Computed values

Q: What does HSE03 give for a (010) film of Sc2In3AlN6 (about 10 Å thick (on the ordered crystal's own axes))?
A: The computed lowest direct band-gap energy E_dir is 1.060 eV.

Q: What does DFT (r2SCAN) give for a (110) film of Ga1 Sb1 (thickness ≈ 9 Å)?
A: The computed lowest direct band-gap energy E_dir is 1.120 eV.

Task: estimate the DFT (PBE) result for the (10-10) face of wurtzite InSb (8.1 Å thick film).
Answer: computed lowest direct band-gap energy E_dir 0.738 eV
When bulk InSb (cubic, F-43m) is measured, the band gap is 0.18 eV (300 K).

Q: What does vdW-DF-cx give for the (11-20) surface of PbSnSSe (R3m) (8.4 Å film)?
A: The computed lowest direct band-gap energy E_dir is 1.038 eV.